DFT results

mBEEF run on ScHf3C2O2 [P3m1, No. 156] finished: volume = 12.1 Å³/atom
MN12-SX run on intermetallic Sc3Au2In [P4/mmm, No. 123] finished: density of states within about 0.2 eV of the Fermi level = 0.452 states/eV per atom